Simulation summary

[DFT-r2SCAN] Ge2SiC2 [C2/m]: first-shell ⟨d⟩ at the Si site = 1.971 Å
[r2SCAN+rVV10] S1 Si1 Te1 [P2/m, #10]: first-shell ⟨d⟩ at the Si site = 2.366 Å
[DFT-PBEsol] CoSi2 (cobalt disilicide) [C2/m, #12]: first-shell ⟨d⟩ at the Si site = 2.427 Å
[DFT-r2SCAN] Ca3 Mg1 Si6 [Pm, #6]: first-shell ⟨d⟩ at the Si site = 2.420 Å